Calculated properties

MoOBr2 adsorbed on Mo(321) by optB88-vdW//rev-vdW-DF2 (remark: the same calculation in rev-vdW-DF2 missed its lab check on binding energies; a pose with a barely broken bond is lower; some starts fell apart, so it may be short-lived) => harmonic free energy of adsorption at 10 Pa (200 °C) -4.84 eV, harmonic free energy of adsorption at 10 Pa (300 °C) -4.54 eV, harmonic free energy of adsorption at 10 Pa (400 °C) -4.24 eV